Simulation summary

YAu2ZnGa in I-4m2 by r2SCAN -> reflectance (450 nm) 49 %, reflectance (550 nm) 54 %, reflectance (633 nm) 66 %, reflectance (650 nm) 66 %
Rh3NiTi4 in P4/mmm, #123 by r2SCAN -> reflectance (450 nm) 48 %, reflectance (550 nm) 41 %, reflectance (633 nm) 47 %, reflectance (650 nm) 49 %
TiAlN2 in P4/mmm, #123 by r2SCAN -> reflectance (450 nm) 13 %, reflectance (550 nm) 12 %, reflectance (633 nm) 68 %, reflectance (650 nm) 76 %
Y2CaS3 in Immm, #71 by r2SCAN -> reflectance (450 nm) 4 %, reflectance (550 nm) 53 %, reflectance (633 nm) 77 %, reflectance (650 nm) 79 %
Au10Pd2Sr in Fmmm, #69 by r2SCAN -> reflectance (450 nm) 49 %, reflectance (550 nm) 55 %, reflectance (633 nm) 59 %, reflectance (650 nm) 60 %
AlCu4La2Si3 in P-4m2, #115 by r2SCAN -> reflectance (450 nm) 48 %, reflectance (550 nm) 50 %, reflectance (633 nm) 47 %, reflectance (650 nm) 48 %
BaPdPt in Imma by r2SCAN -> reflectance (450 nm) 42 %, reflectance (550 nm) 55 %, reflectance (633 nm) 54 %, reflectance (650 nm) 54 %
SnMgLa2 in P4/mmm, #123 by r2SCAN -> reflectance (450 nm) 52 %, reflectance (550 nm) 52 %, reflectance (633 nm) 55 %, reflectance (650 nm) 55 %
Ni2Sr3P3 in Cmcm, #63 by r2SCAN -> reflectance (450 nm) 34 %, reflectance (550 nm) 38 %, reflectance (633 nm) 39 %, reflectance (650 nm) 40 %
Cu8SrP4 in I4/m, #87 by r2SCAN -> reflectance (450 nm) 42 %, reflectance (550 nm) 41 %, reflectance (633 nm) 38 %, reflectance (650 nm) 38 %
PdZrHf in P4/nmm, #129 by r2SCAN -> reflectance (450 nm) 55 %, reflectance (550 nm) 61 %, reflectance (633 nm) 63 %, reflectance (650 nm) 63 %
MoRh4Zn3 in P4/mmm by r2SCAN -> reflectance (450 nm) 64 %, reflectance (550 nm) 61 %, reflectance (633 nm) 58 %, reflectance (650 nm) 58 %
La4CuAl3 in P4/mmm by r2SCAN -> reflectance (450 nm) 63 %, reflectance (550 nm) 61 %, reflectance (633 nm) 61 %, reflectance (650 nm) 61 %
Co2YSi4 in Pnma, #62 by r2SCAN -> reflectance (450 nm) 50 %, reflectance (550 nm) 51 %, reflectance (633 nm) 48 %, reflectance (650 nm) 47 %
Ga4RuNi2Sr in R-3m, #166 by r2SCAN -> reflectance (450 nm) 42 %, reflectance (550 nm) 50 %, reflectance (633 nm) 58 %, reflectance (650 nm) 59 %
Y8CP3S3 in R-3m, #166 by r2SCAN -> reflectance (450 nm) 25 %, reflectance (550 nm) 23 %, reflectance (633 nm) 15 %, reflectance (650 nm) 15 %